DFT results

Calculations on CF$_3$C(O)O* dissociation to CF$_3$CO* + O* at the (0001) surface of ruthenium with optB88-vdW//rev-vdW-DF2 (remark: not checked against measurements) yield a reaction energy (each species adsorbed separately) of -0.39 eV. Calculations on the reaction [C5H4N]* + Mo(PhEt)2 → [C5H4N]Mo(PhEt)* + PhEt (Mo(PhEt)2 = bis(ethylbenzene)molybdenum) at a full inhibitor layer of pyridine (bound by pyridine → C5H4N* + ½ H2; 4.6 per nm²) on bare molybdenum(110) (slab cell with a surface area of 1.54 nm²) with optB88-vdW//r²SCAN+rVV10 (remark: not checked against measurements; a structure isn't fully relaxed) yield a reaction energy (from the separated reactants to the separated products) of 1.41 eV. With HSE06-D3(BJ)//r²SCAN+rVV10, we obtain for the reaction O-H* + SiH(NMe2)3 → O-Si(NMe2)3* + H2 (SiH(NMe2)3 = tris(dimethylamino)silane) on methyl-functionalized amorphous SiO$_2$ (model of SiOCH) with 2.8 Si-CH$_3$/nm² and 1.4 OH/nm² (slab cell with a surface area of 1.45 nm²) (remark: not checked against measurements; one patch of a glass that a learned potential made; the slab may have a lower form) a reaction energy (from the separated reactants to the adsorbed products) of -1.86 eV, a reaction energy (from the separated reactants to the separated products) of -1.76 eV and a desorption energy of the gaseous product of 0.10 eV. With r²SCAN+rVV10//rev-vdW-DF2, we obtain for the reaction CCCH2CHO* → CH2CHO* + C2* on W(110) (remark: not checked against measurements) a reaction energy (each species adsorbed separately) of -0.55 eV.